Computed values

CoSi (P213), 0.2 at% Co above stoichiometry by RPBE + transition-state theory with r2SCAN vibrations (remark: the same calculation in r2SCAN missed its lab check on diffusion in compounds; a lower path may exist) → Arrhenius activation energy at 300 °C of the net-transport (not tracer) diffusivity of Co 1.84 eV, log10 of the net-transport (not tracer) diffusivity of Co in cm²/s at 100 °C -30.3, log10 of the net-transport (not tracer) diffusivity of Co in cm²/s at 300 °C -21.6, log10 of the net-transport (not tracer) diffusivity of Co in cm²/s at 400 °C -19.2